crystal; symmetry; case; theory; result
tetragonal HfTiZr2O8; No. 121; -1.5% uniaxial deformation along [001]; DFT (PBE); theoretical lowest direct bandgap 3.488 eV
orthorhombic MgSb2; No. 38; -; DFT-LDA; formation enthalpy -0.1 eV/atom
cubic LaRh4Co3O12; No. 204; -; r2SCAN meta-GGA; magnetization M 0.1 μ_B/atom
monoclinic ordered CoGe0.5Si0.5; No. 4; (100) biaxial strain, ε = -2.4%; DFT (PBE); "E_strained − E_unstrained 14.31 meV per atom; avg. in-plane stress (+ = tension) -8.285 GPa"